Calculated properties

[r2SCAN+D3(BJ)] InGa5Se5S in Cm, No. 8, neutral selenium self-interstitial, 36-atom cell: largest shift of a host atom = 1.127 Å
[PBEsol] KIn5S8 in C2/m, No. 12, neutral indium self-interstitial, 28-atom cell: largest shift of a host atom = 1.388 Å
[r²SCAN] TiSn3S4Te4 in C2/m, No. 12, neutral tellurium self-interstitial, 36-atom cell: largest shift of a host atom = 0.261 Å
[r²SCAN] Sc8P3Te3S in R-3m, No. 166, neutral sulfur self-interstitial, 30-atom cell: largest shift of a host atom = 0.147 Å